Computed values

Within one-shot HSE06 on r2SCAN+rVV10 orbitals and geometries, an unsupported (001) thin film of brookite-phase TiO2 with 6 cation layers (indexing cell 9.2 Å × 5.4 Å × 5.1 Å, H2O uptake of 1 per 50 Å² per side) (remark: the same calculation in r2SCAN+rVV10 missed its lab check) is found to have a surface energy γ (mean of both faces, relative to the crystal and free H2O at 0 K) of 0.67 J/m^2 and an energy of adsorption on the initially bare film, per H2O (negative when energetically favoured) of -0.862 eV.